{"compound": "DyScSb", "space_group": "P4/nmm", "system": "(1 0 1) facet, outermost layer Dy, subsurface Dy and, on the other side, outermost layer Sc, subsurface Sb", "method": "r²SCAN+rVV10", "average surface energy [J/m²]": 1.49, "half the trace of the mean surface stress tensor (tensile positive) [N/m]": 0.8}
{"compound": "α-calcium fluoride", "system": "Y_Ca–Vac_F center", "method": "PBE0", "transition level ε(2+/1+) measured from the VBM [eV]": 7.38, "transition level ε(1+/0) measured from the VBM [eV]": 8.07, "transition level ε(0/1-) measured from the VBM [eV]": 9.55}
{"compound": "W₂Fe₅SiB₂", "space_group": "P4/mbm", "system": "Vac_W× defect, W-rich growth conditions", "method": "r2SCAN meta-GGA", "formation enthalpy [eV]": 2.83}
{"compound": "PdSn₄", "space_group": "Ccce", "system": "(0 0 1) facet, outermost layer 2 Sn, subsurface Pd", "method": "r2SCAN meta-GGA", "isotropic surface stress f (tensile positive) [N/m]": 0.1}
{"compound": "Pr₄N₂Te₃", "space_group": "Pnma", "system": "(1 0 1) facet, outermost layer 2 Te, subsurface Te, from the bulk band edges", "method": "HSE06 hybrid DFT", "remark": "4f levels left out", "E_vac − E_CBM [eV]": 3.13}
{"compound": "LaNiP", "space_group": "P6₃/mmc", "system": "Vac_P× defect, P-rich growth conditions", "method": "r2SCAN meta-GGA", "formation enthalpy [eV]": 4.50}
{"compound": "Be2SnGeP4", "space_group": "I-4", "system": "Li on Be's site, site 2c at 0 0.5 0.25", "method": "HSE06 hybrid DFT", "transition level ε(0/1-) measured from the VBM [eV]": 0.04, "transition level ε(0/1-) measured down from the CBM [eV]": 1.59}
{"compound": "ZnV2O6", "space_group": "Pbcn", "system": "Mo on V's site", "method": "HSE06 hybrid DFT", "transition level ε(1+/0) measured from the VBM [eV]": 2.49, "transition level ε(1+/0) measured down from the CBM [eV]": 1.02}
{"compound": "zinc-blende InP", "space_group": "F-43m", "system": "N on P's site next to a vacancy of In", "method": "r2SCAN meta-GGA", "remark": "N_P–v_In can rearrange into a lower defect", "transition level ε(2-/3-) measured from the VBM [eV]": 0.65}
{"compound": "SrTi₄O₈", "space_group": "C2/m", "system": "(0 0 1) facet, outermost layer a half layer of Sr, subsurface 4 O", "method": "r²SCAN+U", "remark": "The ionisation energy lies outside the usual range, so it may be wrong", "filled surface-state position with respect to the VB maximum [eV]": 0.10, "isotropic surface stress f (tensile positive) [N/m]": -0.5}
{"compound": "SrVO₂(SeO₃)F", "space_group": "Pbca", "system": "Va_O defect, Wyckoff position 8c at (0.13, 0.61, 0.39)", "method": "HSE06 hybrid DFT", "remark": "further charges may be stable", "transition level ε(2+/1+) measured from the VBM [eV]": 2.16, "transition level ε(2+/1+) measured down from the CBM [eV]": 2.33, "transition level ε(1+/0) measured from the VBM [eV]": 2.50, "transition level ε(1+/0) measured down from the CBM [eV]": 1.98}
{"compound": "LuTiSi", "space_group": "P4/nmm", "system": "(0 0 1) facet, outermost layer Lu, subsurface Si", "method": "r2SCAN meta-GGA", "isotropic surface stress f (tensile positive) [N/m]": 1.3}